Simulation summary

## non-crystalline InGaZnO₄ formed by cooling at 270 kelvin per picosecond, O atom (bonded to 2 In, 1 Ga and 1 Zn; 3.88 Å from the defect) at an O vacancy holding one H (charge +1; as H on metal; the missing O was bonded to 2 In and 1 Zn; nearest metals Zn at 1.9 Å, In at 2.1 Å, In at 2.3 Å, Ga at 3.2 Å and Ga at 3.3 Å)
r²SCAN results
remark: such values missed their lab check; a learned potential made the glass
C_Q(¹⁷O): 1.80 MHz
quadrupole asymmetry parameter η: 0.88